K₂Ba₂TeS₄ (space group C2/m, monoclinic) by r2SCAN -> formation energy per atom -1.49 eV/atom
palladium tetrafluoride (space group Fdd2, orthorhombic) by HSE06 -> theoretical direct band gap 2.98 eV
Li₂MgCd₂Ga (space group Pmma, orthorhombic), wavelength: 250, thickness: 10 by PBEsol, from the optical spectrum -> conduction-electron plasma energy 6.52 eV
zinc-blende InP (space group F-43m) by HSE06, on the structure from r2SCAN+rVV10 -> electronic contribution to the relative permittivity at the HSE06 level 9.07 [experimental value: electronic permittivity = 9.61 (cubic)]
MoPb₁₂S₂ (space group R3m, rhombohedral) by r2SCAN+rVV10 -> crystallographic density Dx 10.62 g/cm3, energy relative to the most stable decomposition products 46 meV/atom, atomisation energy per atom 3.45 eV/atom, density of states at the Fermi level 0.53 per eV per atom
Na₃Tl (space group I4/mmm, tetragonal) by phonons alone in PBEsol, at 300 K -> electron λ_mfp(300 K) 6.0 nm
Lu₃Y₂Ge₃ (space group Cmcm, orthorhombic) by r2SCAN -> crystallographic density Dx 8.07 g/cm3, energy relative to the most stable decomposition products -2 meV/atom, atomisation energy per atom 5.00 eV/atom, density of states at the Fermi level 0.46 per eV per atom
CaAl2Si2 (space group P-3m1) by PBEsol -> formation energy per atom -0.30 eV/atom
Na₂LiAlF₆ (space group R3̄, rhombohedral) by r2SCAN -> crystallographic density Dx 3.09 g/cm3, energy relative to the most stable decomposition products 8 meV/atom, atomisation energy per atom 4.69 eV/atom
KAlH₂F₂ (space group Pc, monoclinic) by r2SCAN+rVV10 -> theoretical direct band gap 6.21 eV
PbHg₂F₆ (space group Immm, orthorhombic) by HSE06 -> theoretical direct band gap 4.04 eV
MgB2C2 (space group Cmce) by HSE06 -> total magnetic moment per atom 0.00 μ_B/atom
TaSeS (space group R3m) by r2SCAN -> formation energy per atom -1.05 eV/atom
Cd3(BO3)2 (space group R-3c) by DD-r2SCANH with spin-orbit coupling -> excess of the smallest direct bandgap over the fundamental bandgap at the DD-r2SCANH level 0.15 eV
Mg₃Hg (space group I4/mmm, tetragonal) by r2SCAN -> formation energy per atom -0.12 eV/atom [experimental value: Mg3Hg (phase not stated): formation enthalpy = -84.5 kJ/mol (298 K, Knudsen effusion mass spectrometry)]
Tc₅ZnGa₃Si₆ (space group Cm, monoclinic) by r2SCAN -> crystallographic density Dx 7.78 g/cm3, energy relative to the most stable decomposition products 14 meV/atom, atomisation energy per atom 5.10 eV/atom